DFT results

Within HSE, Ba2O6PoTi (R3m, #160) is found to have a total magnetic moment per atom of 0.0 μB per atom.
Within r²SCAN, hexagonal lithium tetrahydroborate (P63mc, #186) is found to have a mean atomic volume of 9 Å3/atom.
Within GGA-PBE, F6MnRb2V (Fm-3m, #225) is found to have a mean atomic volume of 15 Å3/atom.
Within GGA-PBE, PRhS (Pca21, #29) is found to have a total magnetic moment per atom of 0.0 μB per atom.